First-principles data

vdW-DF2 gives Al2 Cu2 S1 Se1 Te2 (C2) a formation energy of -0.6 eV per atom.
optPBE-vdW gives Ba2 N1 P1 Sr1 (P4/mmm) a formation energy of -0.8 eV per atom.
DFT-HSE06 predicts that Ag1 Al2 La1 Pt2 (Cccm) has a formation energy of -0.9 eV per atom.
DFT-r2SCAN predicts that C3 Nb1 Ti5 (P31m) has a formation energy of -0.7 eV per atom.